First-principles data

| compound | symmetry | theory | permittivity at 633 nm (ε1) | permittivity at 633 nm (ε2) |
|---|---|---|---|---|
| Y2CoIrB2N2 | P-4m2 | r2SCAN | 2.7 | 10 |